Calculated properties

At the r2SCAN level, Mn3Na4Se8Ti (R-3m) shows a site-projected magnetic moment of Mn of 4.11 μB and a site-projected magnetic moment of Ti of 0.36 μB. At the r2SCAN level, Ba5LaSi6 (Pnma) shows a Si 3p electron count per atom (filled states) of 3.4 and a DOS-weighted average of E − E_F over occupied Si 3p states of -2.44 eV.